hydrogen substituting for oxygen (H_O) in amorphous InGaZnO4 generated with a cooling rate of 270 K/ps was studied in r²SCAN (remark: a learned potential made the glass; not checked against measurements), where its σ(ΔE) over sites per H for vacancy filling from H2(g), q_empty = 0, q_filled = +1, EF = E_CBM equals 0.30 eV and its σ(ΔE) over sites per H for vacancy filling from H2(g), q_empty = +2, q_filled = +1, EF = E_CBM equals 0.47 eV.